DFT results

Compound; Space group; Method; Calculated band gap [eV]
Ag7As8CuO32Sr8; C2, #5; an optimally tuned hybrid with spin-orbit coupling; 3.86